HSE06 predicts that a near-interface V_Ga at Al₂O₃/In₀.₅Ga₀.₅As(110) (9.1 Å from interface 2 on the In₀.₅Ga₀.₅As side, lower In₀.₅Ga₀.₅As (110) abutting Al₂O₃, 4×As coordination) (remark: one site in one model; the defect moves or rebonds away from this site; this method missed its lab check) has an ε(+1/-3) − E_VBM, In₀.₅Ga₀.₅As of 0.50 eV, a thermodynamic transition level (+1/-3), energy below the conduction band edge of In₀.₅Ga₀.₅As of 0.02 eV, a (+1/-3) charge transition level above the a-Al₂O₃ VBM of 3.87 eV and an E_CBM(a-Al₂O₃) − ε(+1/-3) of 1.56 eV.